Task: estimate the DFT-r2SCAN result for rock-salt GeS (Fm-3m).
Answer: energy of formation -0.2 eV per atom
When GeS (Pnma) is measured, the formation enthalpy is -69 kJ/mol, or -0.358 eV/atom (298 K).

Task: estimate the DFT (LDA) result for B1 HfN (at 20 GPa).
Answer: density of states within about 0.2 eV of the Fermi level 0.275 states/eV per atom and mean Fermi velocity 11.77 10⁵ m/s

Task: estimate the DFT-PBEsol result for Ge5SiN8 (Pm) (+2% biaxial strain in the (100) plane).
Answer: longest distance from N to its first shell of neighbours 1.887 Å and strain normal to the (100) plane -1.680 %

Q: What does MACE-MPA-0 (machine-learned potential) give for a 2D sheet of CoMoS₂Se₂ (-3% uniaxial strain in its plane, at right angles to a shortest lattice vector)?
A: The energy relative to the unstrained cell is 8.674 meV/atom and the uniaxial stress, positive in tension is -2.916 N/m.

Task: estimate the DFT-PBEsol result for MgZnFe₂F₁₀ (C2) (remark: not the ground state).
Answer: volume 12 Å³ per atom

Task: estimate the DFT (LDA) result for TaTiS₂Se₂ (C2/m).
Answer: density of states within about 0.2 eV of the Fermi level 0.436 states/eV per atom

Task: estimate the DFT-PBEsol result for CoSbO4 (I-4m2) (+0.8% biaxial strain in the (100) plane) (remark: doubtful).
Answer: largest spin moment on one atom 0.921 μB

Q: What does DFT (LDA) give for CaNaO₂ (P4/mmm) (remark: doubtful: it includes the strain energy of another functional's geometry)?
A: The energy of formation is -2.0 eV per atom.